Simulation summary

HfTi3Si4 [Pmmm] | GGA-PBE | mean atomic volume 15.4 Å³/atom
Ge3Si5 [Pm, no. 6], [100] axis strained uniaxially by -2.4% | GGA-PBE | mean atomic volume 21.3 Å³/atom
RhNi3CuAl5 [P4mm] | r²SCAN | mean atomic volume 12.3 Å³/atom
GaAlAs2 [P-4m2, no. 115], (001) in-plane biaxial strain of -4.5% | PET-OMAD-S (machine-learned potential) | mean atomic volume 21.7 Å³/atom